Computed values

When orthorhombic BaNb$_2$O$_6$ (barium metaniobate) (space group Pbam) is calculated with DD-r2SCANH with spin-orbit coupling, the DD-r²SCANH direct–fundamental gap difference E$_g$,dir − E$_g$ is 0.54 eV.

We ran r2SCAN+rVV10, for the best-conducting or the mean polarisation on orthorhombic Sn$_2$NiY$_3$ (space group Pnma) (remark: above a zero of ε1 at 0.48 eV that is too damped to count) and found that its ħω_p of the lowest plasmon (most conductive polarisation or polarisation average) is 13.64 eV.

We ran an optimally tuned hybrid with spin-orbit coupling on monoclinic Cd$_3$Te$_2$Se (space group Cc) and found that its calculated band gap is 1.6 eV.

When orthorhombic Ta$_3$Ti$_5$Ra$_3$NaO$_{21}$ (space group Cmc2$_1$) is calculated with r²SCAN, the MFP below which phonons contribute 50% of κ$_{lat}$ at 300 K (r²SCAN, BTE) is 20.9 nm and the four-phonon scattering rate of heat-carrying phonons normalized to their total rate at 300 K (Boltzmann equation, r2SCAN functional) is 14.2 %.